compound; theory; remark; result
ScGa deposited on AlN (0001); r2SCAN with HSE06 band edges; this method failed its lab check; "electron Schottky barrier 2.57 eV; hole Schottky barrier 3.04 eV"
amorphous Ti0.9Mg0.1O1.9 on InP; dielectric-dependent PBE0; "a learned potential made the glass; this method failed its lab check"; calculated E_g (insulator) 4.649 eV